Computed values

formula	space group	system	theory	remark	magnetic moment per atom [μB/atom]	observed
pyrophanite (MnTiO3)	-	-4.5% biaxial strain in the (0001) plane	GGA-PBEsol	-	0.0	-
sodium iron chromium oxide Na2FeCr3O8	No. 12	-	PBE+U	-	0.9	-
Co-Cu-In-Ga compound Co2Cu2InGa	No. 187	-	WC	-	0.3	-
barium cadmium iron oxide BaCdFe4O8	No. 44	-	PBE+U	-	0.0	-
fcc Ni	-	-	GGA-PBE	-	0.6	saturation moment per atom = 0.606 μB (fcc, 0 K)
Ir-Co compound IrCo	No. 166	+1% biaxial strain in the (0001) plane	GGA-PBEsol	-	0.0	-
hcp Co	-	-	GGA-PBE	-	1.6	saturation moment per atom = 1.7 μB (0 K)
strontium titanium tantalum selenide Sr2TiTaSe6	No. 123	-	GGA-PBE	-	0.0	-
hafnium vanadium oxide HfV3O8	No. 12	-	LDA+U	-	0.2	-
cesium vanadium lead bromide Cs2VPbBr6	No. 225	-	GGA-PBE	-	0.3	-
Mn-Co-Pt compound Mn2Co3Pt3	No. 25	on the lattice of Mn2Co3Ni3	GGA-PBEsol	-	0.8	-
NdB6	Pm-3m	at 2.5 GPa	GGA-PBEsol	-	0.5	-
strontium ruthenium tin oxide Sr2RuSnO6	No. 123	-	GGA-PBE	doubtful	0.2	-
MnN2O6	No. 205	-	GGA-PBE	-	0.6	-
CrTiCN	No. 8	+3.6% shear strain between [001] and [010]	GGA-PBE	-	0.0	-
La-Mn-Ag compound LaMn2Ag3	No. 191	-	GGA-PBEsol	-	1.2	-